Simulation summary

Task: estimate the r²SCAN result for ZrGe2O6 (space group P-31m) (at 300 K).
Answer: ω at 50% κ_ph accumulation 100 cm⁻¹ and ω at 90% κ_ph accumulation 275 cm⁻¹

Task: estimate the HSE result for ZnS (space group P3m1, trigonal).
Answer: clamped-ion dielectric permittivity ε(∞) 5.12, index of refraction (n) 2.26, optical birefringence 0.012, below-gap reflectance 0.150 and α_el 5.41 Å³ per formula unit
When ZnS (phase not stated) is measured, the electronic permittivity is 5.13 (single crystal, square of refractive index extrapolated to long wavelength, prism refraction) and the refractive index is 2.36 (at 600 nm). When ZnS (wurtzite, P63mc) is measured, the size of the birefringence is 0.004 (single crystal, at 1400 nm).

Task: estimate the r2SCAN+rVV10 result for SnTe2 (space group Pbca, orthorhombic) (remark: has imaginary modes).
Answer: softest phonon mode frequency (negative if unstable) -13 cm⁻¹

Q: What does r2SCAN+rVV10 give for NdTeCl (space group P4/nmm, tetragonal) (T/K = 300)?
A: The cubic anharmonic force as a percentage of the harmonic force at classical thermal displacements is 16, the Γ_4ph as a percentage of Γ_total for heat-carrying phonons is 7 and the coherence contribution to lattice thermal conductivity in percent is 3.